Calculated properties

Q: What does rVV10 give for a sheet of NbSeSI2 in P-1 (2 layers)?
A: The E_vac − E_CBM is 4.02 eV.

Task: estimate the HSE06+D3(BJ) result for a 2D sheet of ordered ZrSe0.75Te1.25 in Pm (layer number N = 1) (remark: doubtful).
Answer: E_vac − E_CBM 4.81 eV

Task: estimate the HSEsol+SOC result for the (100) surface of CsTiSeS2 in P-1 (21.5 Å film).
Answer: E_vac − E_CBM 3.80 eV

Q: What does rev-vdW-DF2 give for a 2D sheet of rhombohedral CrCl3 in R-3 (layer number N = 1)?
A: The E_vac − E_CBM is 4.99 eV.

Task: estimate the HSE result for the (101) face of ordered PbS0.5Se0.5 in I41/amd (10.7 Å thin film).
Answer: E_vac − E_CBM 3.19 eV

Task: estimate the HSE result for the (11-20) surface of Cu2FeAlO4 in P-3m1 (7.0 Å film).
Answer: E_vac − E_CBM 3.81 eV

Q: What does HSE give for the (001) face of BeP2 in P21/c (6.9 Å thin film)?
A: The E_vac − E_CBM is 3.60 eV.

Q: What does HSE give for the (11-20) surface of Na2Li2SrP2 in R-3m (6.6 Å film)?
A: The E_vac − E_CBM is 2.57 eV.

Task: estimate the HSE result for the (110) face of BaO6Br2 in C2/c (12.3 Å thin film).
Answer: E_vac − E_CBM 1.74 eV

Q: What does r2SCAN+rVV10 give for the (010) surface of Li2O in Pnma (7.7 Å film)?
A: The E_vac − E_CBM is 1.11 eV.

Q: What does r²SCAN give for the (100) face of In2TiO3 in Pnma (17.9 Å thin film)?
A: The E_vac − E_CBM is 3.29 eV.

Task: estimate the GGA-PBEsol result for the (10-10) face of RbK2I3 in P-3m1 (13.1 Å thin film).
Answer: E_vac − E_CBM 2.02 eV

Q: What does GGA-PBEsol give for the (11-20) surface of BaPdSbO6 in P312 (10.5 Å film)?
A: The E_vac − E_CBM is 6.57 eV.

Task: estimate the HSE result for the (010) face of Cd3ZnS3Te in Cm (4.1 Å thin film).
Answer: E_vac − E_CBM 3.19 eV

Q: What does HSEsol give for the (100) surface of HgS in Pmn21 (3.8 Å film)?
A: The E_vac − E_CBM is 3.97 eV.

Q: What does DFT-LDA give for the (11-20) face of KZnP in P-6m2 (8.1 Å thin film)?
A: The E_vac − E_CBM is 2.32 eV.

Task: estimate the N12 result for the (010) surface of Bi3SbSe6 in P21/m (6.1 Å film) (remark: doubtful: the cells may differ in a second way, such as a distortion that only some of them made, so their differences needn't come from the stated change).
Answer: E_vac − E_CBM 3.76 eV

Task: estimate the HISS result for the (010) face of BaPdO3 in C2/m (5.6 Å thin film).
Answer: E_vac − E_CBM 2.46 eV

Q: What does HISS+SOC give for the (010) face of Ag2HgGeS3Se in Cm (11.9 Å thin film)?
A: The E_vac − E_CBM is 4.70 eV.

Task: estimate the GGA-PBEsol result for the (010) face of Cs2Al2P2S in C2/m (9.9 Å thin film).
Answer: E_vac − E_CBM 2.16 eV

Task: estimate the HSE result for the (010) surface of Ca2ScOsO6 in P21/c (8.4 Å film) (remark: not the ground state).
Answer: E_vac − E_CBM 3.77 eV

Task: estimate the HSE result for the (11-20) face of CsGeSbBr6 in P312 (7.2 Å thin film).
Answer: E_vac − E_CBM 3.18 eV

Q: What does HISS give for the (010) face of YHOSe in P21/m (13.8 Å thin film)?
A: The E_vac − E_CBM is 1.84 eV.

Q: What does rVV10 give for a 2D sheet of InGa2Te3 in Cm (layer number N = 1)?
A: The E_vac − E_CBM is 3.97 eV.

Q: What does GGA-PBEsol give for the (11-20) surface of LiLuSTe in P3m1 (6.1 Å film)?
A: The E_vac − E_CBM is 3.33 eV.

Task: estimate the r2SCAN+D3(BJ) result for the (001) face of Na4UO5 in I4/m (4.6 Å thin film).
Answer: E_vac − E_CBM 1.88 eV

Q: What does GGA-PBEsol give for the (100) face of KAu3Sn3 in Pmmn (4.7 Å thin film)?
A: The E_vac − E_CBM is 3.55 eV.

Task: estimate the DFT-LDA result for the (110) face of CdCN2 in I-42d (3.4 Å thin film).
Answer: E_vac − E_CBM 3.27 eV

Q: What does r²SCAN give for the (110) face of Sr2V2O7 in C2/m (5.9 Å thin film)?
A: The E_vac − E_CBM is 2.61 eV.

Q: What does TM give for the (110) face of Ba2Hf3O8 in C2/m (17.1 Å thin film) (remark: doubtful: the result may have an error that comes from the set-up or the analysis)?
A: The E_vac − E_CBM is 2.98 eV.

Q: What does BLYP+D3(BJ) give for a 2D sheet of AlSe in P63mc (layer count 2)?
A: The E_vac − E_CBM is 3.39 eV.

Q: What does vdW-DF give for a 2D sheet of Sc2Se3 in R-3m (layer count 3)?
A: The E_vac − E_CBM is 4.84 eV.